Computed values

Task: estimate the transition-state theory on r2SCAN+rVV10 result for the reaction Hf(NMe2)4 → C8H23HfN4* + H* (by C-H scission; Hf(NMe2)4 = tetrakis(dimethylamido)hafnium) at a full inhibitor layer of hexafluoroacetylacetone (enol) (bound by Hhfac → C5HO2F6* + ½ H2; 2.5 per nm²) on Ru(0001) (clean surface) (1.57 nm² cell, gas at 10 Pa) (remark: not checked against measurements; a product has no bond to the surface, and might desorb; the inhibitors move aside, over an unknown barrier; with estimated vibrations).
Answer: common logarithm of the rate coefficient for the reverse process (per second) at 250 °C 2.0

Q: What does HSE06-D3(BJ)//r2SCAN+rVV10 with a ωB97M-V cluster correction give for the reaction O-H* + WCl5 → O-WCl4* + HCl on amorphous SiO2 with 4.1 OH/nm² (1.45 nm² cell) (remark: not checked against measurements; one patch of a glass that a learned potential made; the slab has a lower form)?
A: The reaction energy before product desorption, relative to the separated reactants is -0.70 eV, the reaction energy to the fully separated products, referenced to the separated reactants is -0.82 eV and the desorption energy of the gaseous by-product is -0.12 eV.

Q: What does r²SCAN give for F segregant at the O-terminated Ir(111)/SiO2(0001) coincidence interface (SiO2 as α-quartz) (one solute atom per 0.83 nm², matched at 13:4 surface cells, rotated by 13.9°, SiO2 strained by -0.4% and -0.4%) (remark: not checked against measurements; an idealized interface, with no sites tried inside the SiO2; the partner has distorted; a lower, rearranged form isn't counted; the fracture surfaces are metastable; the bare oxygen-rich face may have a lower form)?
A: The ΔE_seg^s, bulk Ir substitutional site → Ir fracture surface (negative if segregation is favored) is -4.34 eV.

Task: estimate the r²SCAN result for H interstitial in 2:2:1 (In:Ga:Zn) amorphous In-Ga-Zn oxide (mean over O sites bonded to 1 In + 2 Ga + 1 Zn) (remark: a learned potential made the glass; not checked against measurements).
Answer: ΔE vs the average O site for the +1 charge state 0.22 eV

Q: What does r²SCAN give for an O atom (bonded to 2 In and 1 Ga; to 3 In and 1 Ga without the defect; 2.74 Å from the defect) at an O vacancy holding one H (charge +1; as H on metal; the missing O was bonded to 3 In and 1 Ga; nearest metals Ga at 1.7 Å, In at 2.2 Å, In at 2.5 Å, Ga at 3.3 Å and In at 3.4 Å) in a-InGaO (In:Ga = 3:1) (remark: not checked against measurements; a learned potential made the glass; without the cell's charged background, about 0.2 eV higher per unit of positive charge; with the core hole its sign may differ)?
A: The O 1s XPS binding energy shift (initial-state approximation) referenced to the mean of all O sites in the defect-free film is 0.36 eV and the initial-state O 1s core-level binding energy shift relative to the same atom in the defect-free structure is 0.08 eV.

Task: estimate the r²SCAN result for an O atom (bonded to 2 In and 2 Zn; 3.77 Å from the defect) at an O vacancy holding one H (charge -1; as H on metal; the missing O was bonded to 2 Ga and 2 Zn; nearest metals Ga at 1.3 Å, Zn at 1.8 Å, Zn at 2.0 Å, Zn at 3.1 Å and Ga at 3.6 Å) in amorphous In-Ga-Zn-O (In:Ga:Zn = 1:3:6) (remark: not checked against measurements; a learned potential made the glass; metals trap two of the electrons, and in HSE06 such forms are almost never as stable as charge +1; includes a lasting rearrangement of the glass; without the cell's charged background, about 0.2 eV higher per unit of positive charge; with the core hole its sign may differ).
Answer: O 1s XPS binding energy shift (initial-state approximation) referenced to the mean of all O sites in the defect-free film -0.27 eV and initial-state O 1s core-level binding energy shift relative to the same atom in the defect-free structure -0.04 eV

Q: What does ωB97M-V//ωB97X-D3(BJ) give for the gas-phase ion-pair formation e⁻ + TeCl(NEtMe) → TeCl⁻ + NEtMe⁺ (rearranged) + e⁻ (remark: not checked against measurements)?
A: The thermodynamic energy threshold E_thr at 0 K is 4.79 eV.

Task: estimate the harmonic transition-state theory on optB88-vdW//rev-vdW-DF2 result for the reaction Ta(N(CH3)2)3(NH3)* → Ta(HN(CH3)2)(N(CH3)2)2(NH2)* on N-terminated ε-TaN(10-11) (remark: the same calculation in rev-vdW-DF2 missed its lab check on barriers).
Answer: log10 of the rate constant of the forward reaction in s⁻¹ at 200 °C 5.6, log10 of the rate constant of the forward reaction in s⁻¹ at 300 °C 6.9, log10 of the rate constant of the forward reaction in s⁻¹ at 400 °C 7.8 and decadic logarithm of the backward rate coefficient in s⁻¹ at 300 °C 5.4

Q: What does PBEsol give for diffusion of the Mn_Au-V_Au complex in Au (path: the lowest for long-range travel) (remark: a rival form or path lies close; this method missed its lab check)?
A: The migration volume (positive if pressure raises the barrier) is 3.3 Å3, the rate of change of the diffusion barrier with equibiaxial tensile strain in the (111) plane, lowest value over orientations is -27 meV/%, the dE_m/dε for in-plane biaxial strain, (111) plane (ε > 0 in tension, max. over orientations) is -18 meV/%, the minimum strain derivative of the migration barrier over orientations, uniaxial stress along [100] (tensile strain positive) is -51 meV/% and the largest (most positive) strain coefficient of the migration energy among orientations, under uniaxial tension along [100] is 21 meV/%.

Task: estimate the LAK on r2SCAN geometries result for an In atom (bonded to 6 O; 3.15 Å from the defect) at interstitial H (charge +1; as a hydroxyl; nearest metals Ga at 2.4 Å, In at 2.5 Å, Zn at 2.6 Å, In at 2.6 Å and Zn at 3.0 Å) in amorphous In-Ga-Zn-O (In:Ga:Zn = 2:1:1) (remark: such values missed their lab check, which had only other elements; a learned potential made the glass).
Answer: C_Q (e²qQ/h) of ¹¹⁵In 163 MHz

Q: What does rev-vdW-DF2 give for the elementary step CH2NC* → CHNC* + H* on the Ni-terminated (100) surface of δ-Ni2Si (axes b < a < c) (remark: this method missed its lab check)?
A: The activation energy from the adsorbed reactant is 0.74 eV.

Task: estimate the binary-encounter-Bethe (BEB) theory on Hartree-Fock orbitals with an ωB97M-V threshold result for gaseous TaClBr2 (name: dibromochlorotantalum) (remark: not checked against measurements; Hartree-Fock's electronic state may differ from DFT's; a ground state's spin is unsure).
Answer: total electron impact ionisation cross-section at 8 eV 0.0362 Å², total electron impact ionisation cross-section at 10 eV 0.272 Å², total electron impact ionisation cross-section at 12 eV 0.660 Å², total electron impact ionisation cross-section at 15 eV 2.78 Å², total electron impact ionisation cross-section at 20 eV 6.79 Å² and total electron impact ionisation cross-section at 30 eV 11.4 Å²